DFT results

| formula | system | functional | remark | ΔE for detaching one adatom to infinite separation on the surface [eV] |
|---|---|---|---|---|
| a 5-atom Nb cluster on α-cristobalite SiO2(101) with 4.9 single silanols per nm² | lowest form found, unreacted with the surface | r²SCAN+rVV10 | this method missed its lab check; may include a change of the surface itself; rests on an intact structure that is metastable against reacting with the surface; the program warned about an electronic state | 4.38 |
| a 6-atom Au cluster on monolayer MoTe2 | lowest form found, unreacted with the surface | GGA-PBEsol | the same calculation in r2SCAN+rVV10 missed its lab check; the program warned about an electronic state | 1.85 |